Calculated properties

1. strontium iron titanium oxide Sr6FeTi3O14 (P4mm, No. 99): r2SCAN+U enthalpy of formation -3.2 eV/atom
2. lanthanum gold oxide La3AuO6 (P2/m, No. 10): r²SCAN enthalpy of formation -2.9 eV/atom
3. SrC2O2N2 (R3c): r²SCAN enthalpy of formation -1.4 eV/atom
4. Cu2OF2 (Ibam, No. 72): r²SCAN enthalpy of formation -1.2 eV/atom
5. calcium hafnium oxide Ca4Hf4O11 (Pm, No. 6): r²SCAN enthalpy of formation -3.5 eV/atom
6. potassium thallium molybdenum fluoride KTl2MoF6 (Fm-3m, No. 225): r2SCAN+U enthalpy of formation -2.5 eV/atom
7. Nb2O2(Se2O5)(SeO3)2 (Pc): r²SCAN enthalpy of formation -1.5 eV/atom
8. manganese indium gallium fluoride MnInGaF6 (P312, No. 149): r2SCAN+U enthalpy of formation -2.7 eV/atom
9. zirconium tin oxide ZrSnO4 (I-4m2, No. 119): r²SCAN enthalpy of formation -2.7 eV/atom
10. Ag6SbAsS6 (R3, No. 146): r²SCAN enthalpy of formation -0.2 eV/atom
11. In3AsS3 (Cm, No. 8): r2SCAN+rVV10 enthalpy of formation -0.6 eV/atom
12. YScO3 (Imma): r²SCAN enthalpy of formation -3.8 eV/atom
13. yttrium copper vanadium oxide YCu3V4O12 (C2/m, No. 12): r2SCAN+U enthalpy of formation -2.2 eV/atom
14. Ag8SF6 (R-3, No. 148): r²SCAN enthalpy of formation -1.0 eV/atom
15. Sr3Te2Se (P-3m1, No. 164): r2SCAN+rVV10 enthalpy of formation -2.1 eV/atom
16. strontium indium nitride Sr19In8N7 (Fm-3m, No. 225): r2SCAN+rVV10 enthalpy of formation -0.7 eV/atom
17. BiNF3 (C2/c, No. 15): r2SCAN+rVV10 enthalpy of formation -2.0 eV/atom
18. titanium tin oxide TiSnO4 (I-4m2, No. 119): r²SCAN enthalpy of formation -2.5 eV/atom
19. Bi6GeSe10 (R-3m, No. 166): r2SCAN+rVV10 enthalpy of formation -0.4 eV/atom
20. BiSr2SbO6 (C2/m, No. 12): r²SCAN enthalpy of formation -2.2 eV/atom
21. palladium selenide Pd3Se4 (Fd-3m, No. 227): r²SCAN enthalpy of formation -0.3 eV/atom
22. K2ZnGe2O6 (C2221): r²SCAN enthalpy of formation -1.9 eV/atom
23. MnCuGeS4 (Imma, No. 74): r²SCAN enthalpy of formation -0.6 eV/atom
24. A-type lanthana: r²SCAN enthalpy of formation -3.7 eV/atom; vs measured: formation enthalpy -428.5 kcal/mol (298 K)